Computed values

According to r2SCAN, Cd on In's site next to Si on In's site in zinc-blende InP (space group F-43m) (charge 0, Cs symmetry, local vibrational mode: the 6th highest of 8 found about its light atoms, in a phonon gap) (remark: further local modes may be missing) has a fractional contribution of the defect's silicon atom to the kinetic energy of the mode of 0.27, a kinetic energy fraction of the mode localized on a P neighbor at 2.28 Å from the defect Si of 0.13, a kinetic energy fraction of the mode localized on the larger contributor of the 2 P neighbors at 2.32 Å from the defect Si of 0.12, a lesser of the fractional contributions to the mode kinetic energy from the 2 P neighbours 2.32 Å away from the Si of the defect of 0.10, a kinetic energy fraction of the mode localized on a P neighbor at 2.31 Å from the defect Si of 0.08 and an angle of the mode eigenvector to a ⟨100⟩ axis at the defect's silicon atom of 9 °. At the PBEsol on rescaled r²SCAN geometries level, brittle cleavage along a (100) sheet of Sc solutes occupying Cu lattice sites in Cu (space group Fm3̄m, no. 225) (1 Sc per 4 primitive in-plane unit cells (planar density 3.92 × 10¹⁴ cm⁻²), electrically neutral cell, fracture plane between layers initially 1.79 Å apart) (remark: the same calculation in r2SCAN missed its lab check) shows a change in relaxed work of separation per Sc atom (bulk-to-surface segregation energy, negative if embrittling) of -0.61 eV and a relative change in relaxed W_sep vs. the pure crystal of -10.5 %. According to DD-PBE0 on HSE06 geometries, Si on C's site next to a vacancy of C in C (space group Fd-3m) (charge +1, spin 1/2, about C2h symmetry, nucleus: C with 4 C at 1.54 to 1.56 Å, 2.49 Å from the atom with the most spin, mean of 2 alike) has a ¹³C isotropic hyperfine parameter a_iso of 6.44 MHz, a ¹³C anisotropic hyperfine parameter b (A∥ = a + 2b) of 2.19 MHz and a site spin magnetisation (Voronoi-cell integration) of 0.014 electrons. According to HSE06 ΔSCF on r²SCAN+rVV10 geometries, a surface Ti atom (bonded to 5 O, and to O of the adsorbate; 1.7 Å below the adsorbate-free surface's top heavy atom) beside intact adsorbed MoO2Cl2 on hydroxylated anatase TiO₂ (001) facet with 4.7 singly coordinated OH groups per nm² (adsorption density 0.78 nm⁻²) (remark: its lab check passed, but had no case like this; the real surface's full reconstruction is left out; less sure for a transition metal in a compound) has a Ti 2p3/2 core-level shift with respect to the substrate line of 0.16 eV.